Formula & Symmetry & Method & Result \\
\hline
Li$_{2}$MgCl$_{4}$ & Cmc2$_{1}$, orthorhombic & DFT-PBEsol & e$_{33}$,max 0.37 C/m2; highest longitudinal piezoelectric charge constant 27.0 pC/N; g$_{33}$,max 493.8 mV m/N; maximum shear piezoelectric coefficient 38.3 pC/N; hydrostatic piezoelectric strain constant 3.8 pC/N; maximum electromechanical coupling coefficient k_t² 13.7 % \\
Sr2Mn2SbAsF2 & P4mm & DFT-r2SCAN & electron effective mass 3.19 m_e \\